First-principles data

Sn3Ge4 (#166), Ga_Ge center (site 2 of 4), 1 in 24 by HSE06 hybrid DFT => mean density of states in a window of roughly ±0.4 eV centred on E_F 0.109 states/eV per atom
YScRhNi (#216), Nb_Sc center, 1 in 8 by DFT (PBEsol) => mean density of states in a window of roughly ±0.4 eV centred on E_F 0.678 states/eV per atom
Sn2HgSeTe2 (#5) by OFR2 => mean density of states in a window of roughly ±0.4 eV centred on E_F 0.382 states/eV per atom
LaPo (#225) by r2SCAN meta-GGA => mean density of states in a window of roughly ±0.4 eV centred on E_F 0.739 states/eV per atom
Ta2NbVN4 (#25) by HISS => mean density of states in a window of roughly ±0.4 eV centred on E_F 0.033 states/eV per atom
Ba2Au3AgGa4 (#115), Ga_Au⁰ center (5-fold site), 30-atom cell by HSEsol => mean density of states in a window of roughly ±0.4 eV centred on E_F 0.439 states/eV per atom
Co2Pd4NiPt (#6) by SOGGA11 => mean density of states in a window of roughly ±0.4 eV centred on E_F 1.247 states/eV per atom, spin polarization near the Fermi level -42.02 %, largest local magnetic moment (spin contribution) 1.934 Bohr magnetons
Ti3Pt (Pm-3n), Ge substituting for Ti, 1 in 24 by SOGGA => mean density of states in a window of roughly ±0.4 eV centred on E_F 1.159 states/eV per atom
Ta5NbRu6 (#12), V_Ru⁰ center (next to 2 Nb, 5 Ru and 6 Ta), 24-atom cell by r2SCAN meta-GGA => mean density of states in a window of roughly ±0.4 eV centred on E_F 0.596 states/eV per atom
Ca2Rh3NiGa4 (P-4m2), neutral Ca interstitial, 30-atom cell by rev-vdW-DF2 => mean density of states in a window of roughly ±0.4 eV centred on E_F 0.440 states/eV per atom
Ba3AlSn2O9 (#164), V_O⁰ center (next to 2 Sn), 30-atom cell by DFT (PBEsol) => mean density of states in a window of roughly ±0.4 eV centred on E_F 0.064 states/eV per atom
Hf3TiNbN5 (#160) by r2SCAN meta-GGA (remark: doubtful) => mean density of states in a window of roughly ±0.4 eV centred on E_F 0.367 states/eV per atom
MgY2AlN (#123) by HSE06 hybrid DFT => mean density of states in a window of roughly ±0.4 eV centred on E_F 0.128 states/eV per atom
PtInF6 (#12), Sn_In center, 1 in 4 by r2SCAN+D3(BJ) => mean density of states in a window of roughly ±0.4 eV centred on E_F 0.343 states/eV per atom
Zn2Ga2Al3 (#2) by WC => mean density of states in a window of roughly ±0.4 eV centred on E_F 0.369 states/eV per atom
RuCuO4 (Pnc2), Ti substituting for Ru, 1 in 4 by r2SCAN meta-GGA (remark: doubtful: the cells may be in different spin or electronic states, so their differences needn't come from the stated change) => mean density of states in a window of roughly ±0.4 eV centred on E_F 0.328 states/eV per atom, spin polarization near the Fermi level 13.19 %, net magnetic moment of the simulation cell (spin only) 2.011 Bohr magnetons
TaTiMo2Al12 (#69), Si_Al center (next to 8 Al and 4 Mo), 1 in 24 by DFT (PBEsol) => mean density of states in a window of roughly ±0.4 eV centred on E_F 0.374 states/eV per atom
TaNb2CN2 (#156), O_C center (site 1 of 2), 1 in 8 by r2SCAN meta-GGA => mean density of states in a window of roughly ±0.4 eV centred on E_F 0.287 states/eV per atom
CsSmS2 (#194) by PBEsol+SOC => mean density of states in a window of roughly ±0.4 eV centred on E_F 1.631 states/eV per atom, largest local magnetic moment (spin contribution) 5.103 Bohr magnetons, maximum absolute m_orb over all atomic sites 2.019 Bohr magnetons
Ti4C2PSe (#187) by HSE06 hybrid DFT => mean density of states in a window of roughly ±0.4 eV centred on E_F 0.310 states/eV per atom
LaIr2B2N (I4/mmm) by DFT-LDA => mean density of states in a window of roughly ±0.4 eV centred on E_F 0.194 states/eV per atom
Rh2Cu2Zn3 (#166) by AM05 => mean density of states in a window of roughly ±0.4 eV centred on E_F 0.506 states/eV per atom
HfZrAu10Ag4 (#65) by r2SCAN meta-GGA => mean density of states in a window of roughly ±0.4 eV centred on E_F 0.338 states/eV per atom
MnNi5Sb (P4/mmm), Fe substituting for Mn, 1 in 4 by r2SCAN meta-GGA => mean density of states in a window of roughly ±0.4 eV centred on E_F 0.590 states/eV per atom, spin polarization near the Fermi level -17.48 %, net magnetic moment of the simulation cell (spin only) 22.14 Bohr magnetons, largest local magnetic moment (spin contribution) 3.712 Bohr magnetons